{"compound": "180° (100) wall between ferroelectric domains of Pca21 orthorhombic ZrO₂", "system": "with the tetragonal pattern kept and the polar layers shifted by half a cell, at -1% biaxial strain across the polar axis", "method": "HSE06 on r²SCAN+rVV10 geometries", "remark": "not checked against measurements", "domain wall energy density [mJ/m²]": 372}